According to PBEsol, Au₈Sn₃ (C2/m) has a V/N of 19.0 Å³ per atom.
According to PBEsol, PbBiAsS₅ (P1̄) has a lowest optical-branch frequency at the BZ center (negative for an imaginary mode) of 27.81 cm-1, an average electronic part of the relative permittivity of 10.79 and a directionally averaged long-wavelength refractive index of 3.285.
According to HSEsol, Ag₂HgSiSe₂Te₂ (Fmm2) has a computed band gap Eg of 0.57 eV.
According to WC, Ba4Cu4TeSSe4 (P-1) has a computed lowest direct bandgap of 0.728 eV.
At the rev-vdW-DF2 level, Hf₂VSe₃Te₃ (P3m1) shows a V/N of 25.7 Å³ per atom.
According to HSE06, MgZrPd (P6̄2m) has a V/N of 18.9 Å³ per atom.
At the PBEsol level, Ti₄RuCo₄Ni (P4/mmm) shows an enthalpy of formation of -0.39 eV atom⁻¹.
At the evGW0@r2SCAN level, K₄Na₂SbBi (P6̄m2) (-3.6% uniaxial strain along [1-100]) shows a computed lowest direct bandgap of 0.834 eV.
At the PET-OMat-S (machine-learned potential) level, Y3Ni4As4 (Immm) shows a V/N of 17.3 Å³ per atom.
According to r2SCAN+D3(BJ)-ATM, C₇H₈Cl₂O₄ (C2) (at 4 GPa) has an electron effective mass m* of 4.20 m₀.
According to r2SCAN, Co₃Ni₃GeSi₅ (Pmm2) (-0.5% biaxial strain in the (001) plane) has a net spin moment of 0.14 μ_B/atom.
At the MACE-MPA-0 (machine-learned potential) level, Ba3Sc4O9 (R-3) shows a Hill-averaged shear modulus GH of 62.26 GPa, an E_VRH of 159.3 GPa, a Poisson's ratio from the Hill-averaged bulk and shear moduli of 0.279, a polycrystalline longitudinal sound velocity of 6.285 km/s, a transverse elastic wave velocity in the polycrystal of 3.480 km/s and a Debye temperature from elastic wave velocities of 469.5 K.
According to PBEsol, Bi (Pnma) (at 2 GPa) has a unit cell dimension a of 6.176 Å, a b of 4.511 Å, a c-axis length of 4.505 Å, a crystallographic density Dx of 11.06 g/cc, an average nearest-neighbor distance ⟨dNN⟩ of 3.214 Å and a minimum first-shell coordination distance d_min of Bi of 3.214 Å. Experiment gives Bi (trigonal, R-3m) at ambient pressure a density of 9.75 g/cm³ (298 K).
At the PBEsol level, Sr₃Mg₂Sb₄ (C2/m) shows a V/N of 31.0 Å³ per atom.
At the HSE06 level, MgHfPb2O6 (F-43m) shows a computed band gap Eg of 2.68 eV.
At the HSE06 level, BaYMn4P4 (P4/mmm) (at 3 GPa) shows a net spin moment of 1.68 μ_B/atom.
At the PET-OMat-S (machine-learned potential) level, Zn4TaNbO9 (P3c1) shows a lowest optical-branch frequency at the BZ center (negative for an imaginary mode) of 51.52 cm-1.
According to PBEsol, Zr₅Co₂SiGe₃ (P3m1) has a V/N of 18.2 Å³ per atom.
At the SevenNet-0 (machine-learned potential) level, Y4GeSe3 (P2/c) (remark: without LO-TO splitting) shows a maximum zone-center phonon frequency (no LO-TO splitting) of 212 cm-1.
At the r2SCAN+D3(BJ) level, SrPtCl6 (R-3m) (remark: doubtful) shows an electron effective mass m* of 0.42 m₀.
At the PBEsol level, Ti₂CoAl₅ (P4/mmm) (at 3 GPa) shows a V/N of 14.2 Å³ per atom.
At the HISS level, InCoGaF₆ (C2) shows a V/N of 16.4 Å³ per atom.
At the PBEsol level, tin(II) sulfide (P6̄m2) shows a computed band gap Eg of 0.00 eV. As measured, SnS (phase not stated) has a band gap of 1.1 eV (indirect, bulk).
According to r2SCAN, CsScS₂ (P6₃/mmc) (at 0.5 GPa) has a V/N of 25.6 Å³ per atom.